the reaction HCHO* → HCO* + H* on Ru(0001) precovered with 2.0 CH2CHCHCH2 per nm², 1.02 nm² cell
functional: harmonic transition-state theory on optB88-vdW//rev-vdW-DF2
remark: the same calculation in rev-vdW-DF2 missed its lab check on clean surfaces' barriers; any barrier to entering the layer is left out
base-10 logarithm of the reaction probability per incident gas molecule at 300 °C, if not blocked by the layer: 0.0

the reaction Al(C2H5)3* → Al(C2H5)2* + C2H5* on Al-terminated RuAl(100) precovered with 5.6 Cl per nm², 1.07 nm² cell
functional: harmonic transition-state theory on rev-vdW-DF2
remark: this method missed its lab check on clean surfaces' barriers; the search may have missed a lower arrangement of the layer; any barrier to entering the layer is left out; may be too fast, as any rise to the separated fragments isn't counted
base-10 logarithm of the reaction probability per incident gas molecule at 300 °C, if not blocked by the layer: 0.0

reaction Sc(Me-amd)3* → Sc(Me-amd)2* + Me-amd* on Al/Sc-terminated Al3Sc(111) precovered with 2.0 Me-amd per nm², 2.03 nm² cell, Me-amd: N,N'-dimethylacetamidinate
functional: harmonic transition-state theory on RPBE//rev-vdW-DF2
remark: the layer rearranges into a higher form than its reference, and a lower one may exist; any barrier to entering the layer is left out; may be too fast, as any rise to the separated fragments isn't counted
base-10 logarithm of the reaction probability per incident gas molecule at 300 °C, if not blocked by the layer: -43.0

the reaction Rh(CH2CHCH2)(CO)2* → Rh(CO)2* + CH2CHCH2* on Al/Rh-terminated RhAl(110) precovered with 15.8 Rh per nm², 1.01 nm² cell
functional: harmonic transition-state theory on rev-vdW-DF2
remark: this method missed its lab check on clean surfaces' barriers; the saddle is mainly another motion than the bond's breaking; may be too fast, as any rise to the separated fragments isn't counted
log10 γ at 300 °C, γ = reaction probability per gas-surface collision: 0.0

bond-breaking step CH3CH(CH3)OH* → CH3CH(CH2)OH* + hydrogen adatom on iridium (111) with a preadsorbed CH2CHCH2 density of 2.9 nm⁻², surface cell area 1.03 nm²
functional: harmonic transition-state theory on optB88-vdW//rev-vdW-DF2
remark: the same calculation in rev-vdW-DF2 missed its lab check on clean surfaces' barriers; the layer rearranges into a higher form than its reference, and a lower one may exist; any barrier to entering the layer is left out; may be too fast, as any rise to the separated fragments isn't counted
base-10 logarithm of the reaction probability per incident gas molecule at 300 °C, if not blocked by the layer: -7.6

Mo((CH3)3CN)2(N(CH3)2)2* dissociating to Mo((CH3)3CN)2(N(CH3)2)* + N(CH3)2* on Mo(321) with θ(H) = 7.8 nm⁻², surface cell area 1.67 nm²
functional: harmonic transition-state theory on RPBE//rev-vdW-DF2
remark: the barrier may be far too high, as the path may not begin at the reactant's lowest pose; the saddle has no imaginary mode on a rigid slab; may be too fast, as any rise to the separated fragments isn't counted
base-10 logarithm of the reaction probability per incident gas molecule at 300 °C, if not blocked by the layer: -20.2

Si2Cl6* dissociation to 2 SiCl3* on the Si termination of NbSi2(10-12), precovered with 5.2 I per nm², surface cell area 1.53 nm²
functional: harmonic transition-state theory on RPBE//rev-vdW-DF2
remark: only an estimate, as no saddle converged; may be too fast, as any rise to the separated fragments isn't counted
base-10 logarithm of the reaction probability per incident gas molecule at 300 °C, if not blocked by the layer: -29.4

reaction CoCp(CO)2* → Co(CO)2* + (Cp)* on Co/Si-terminated CoSi(100) precovered with 14.1 Si per nm², surface cell area 1.56 nm²
functional: harmonic transition-state theory on optB88-vdW//rev-vdW-DF2
remark: the same calculation in rev-vdW-DF2 missed its lab check on clean surfaces' barriers; the barrier may be too high, as the path starts above the reactants' lowest state; the surface itself rearranges; DFT didn't follow the whole path; may be too fast, as any rise to the separated fragments isn't counted
log10 γ at 300 °C, γ = reaction probability per gas-surface collision: 0.0

reaction SiH3Cl* → SiH3* + Cl* on Si-terminated TaSi2(10-12) precovered with 3.9 N(CH3)2 per nm², surface cell area 1.53 nm²
functional: harmonic transition-state theory on rev-vdW-DF2
remark: this method missed its lab check on clean surfaces' barriers; the layer rearranges into a higher form than its reference, and a lower one may exist
base-10 logarithm of the reaction probability per incident gas molecule at 300 °C, if not blocked by the layer: -10.2

Rh(111) surface step CH3CH2I(a) → CH2CH2I(a) + H(a) (1.9 MeCp/nm² preadsorbed), surface cell area 1.57 nm²
functional: harmonic transition-state theory on optB88-vdW//rev-vdW-DF2
remark: the same calculation in rev-vdW-DF2 missed its lab check on clean surfaces' barriers; any barrier to entering the layer is left out; only an estimate, as no saddle converged; may be too fast, as any rise to the separated fragments isn't counted; a reactant or product has no intact minimum; further bonds break past the saddle
base-10 logarithm of the reaction probability per incident gas molecule at 300 °C, if not blocked by the layer: -1.6

surface reaction IrF6(ads) → IrF5(ads) + F(ads) on Al/Ir-terminated IrAl(110) initially covered with CH3CH(CH2)CH3 at 2.9 per nm², surface cell area 1.02 nm²
functional: harmonic transition-state theory on rev-vdW-DF2
remark: this method missed its lab check on clean surfaces' barriers; any barrier to entering the layer is left out; may be too fast, as any rise to the separated fragments isn't counted
base-10 logarithm of the reaction probability per incident gas molecule at 300 °C, if not blocked by the layer: 0.0

the reaction AlI3* → AlI2* + I* on Al-terminated Al3Ta(110) precovered with 8.6 Cl per nm², 1.4 nm² cell
functional: harmonic transition-state theory on rev-vdW-DF2
remark: this method missed its lab check on clean surfaces' barriers; the layer has a lower arrangement that the search missed; the surface itself rearranges; counts from the reactant's rearranged layer; may include a further rebuilding of the surface; may be too fast, as any rise to the separated fragments isn't counted
base-10 logarithm of the reaction probability per incident gas molecule at 300 °C, if not blocked by the layer: -9.2

SiH2Cl2(ads) → SiH2Cl(ads) + Cl(ads) on TiSi2(111) (C54 phase, Si termination, F precoverage 15.4 nm⁻²), surface cell area 1.36 nm²
functional: harmonic transition-state theory on RPBE//rev-vdW-DF2
remark: the layer has a lower arrangement that the search missed; the surface itself rearranges; counts from the reactant's rearranged layer; may include a further rebuilding of the surface
base-10 logarithm of the reaction probability per incident gas molecule at 300 °C, if not blocked by the layer: -30.8

reaction Al(CH3)2Cl* → Al(CH3)Cl* + CH3* on Al-terminated γ-TiAl(110) precovered with 8.8 Cl per nm², surface cell area 1.37 nm²
functional: harmonic transition-state theory on RPBE//rev-vdW-DF2
remark: the layer has a lower arrangement that the search missed; the barrier may be far too high, as the path may not begin at the reactant's lowest pose; the saddle has no imaginary mode on a rigid slab; the surface itself rearranges; counts from the reactant's rearranged layer; the top may be too high, as its layer is in a higher form than the reactant's; the search may have missed a lower arrangement of the layer; may include a further rebuilding of the surface; the layer is metastable; the saddle is mainly another motion than the bond's breaking; may be too fast, as any rise to the separated fragments isn't counted
base-10 logarithm of the reaction probability per incident gas molecule at 300 °C, if not blocked by the layer: -39.1

reaction Ni(iPr-dad)2* → Ni(iPr-dad)* + iPr-dad* on Ni/Si-terminated NiSi(111) precovered with 3.9 I per nm², 1.54 nm² cell, iPr-dad: 1,4-diisopropyl-1,4-diazabutadiene
functional: harmonic transition-state theory on r²SCAN+rVV10//rev-vdW-DF2
remark: the same calculation in rev-vdW-DF2 missed its lab check on clean surfaces' barriers; a lower path may have been missed; any barrier to entering the layer is left out; may be too fast, as any rise to the separated fragments isn't counted
base-10 logarithm of the reaction probability per incident gas molecule at 300 °C, if not blocked by the layer: -1.2

dissociation AlI3* → AlI2* + I* on the mixed Al/Ni-terminated NiAl(110) surface precovered with 2.4 dmap per nm², 1.64 nm² cell, dmap: 1-dimethylamino-2-propoxide
functional: harmonic transition-state theory on RPBE//rev-vdW-DF2
remark: the layer has a lower arrangement that the search missed; the saddle has no imaginary mode on a rigid slab; any barrier to entering the layer is left out; may be too fast, as any rise to the separated fragments isn't counted
base-10 logarithm of the reaction probability per incident gas molecule at 300 °C, if not blocked by the layer: -9.7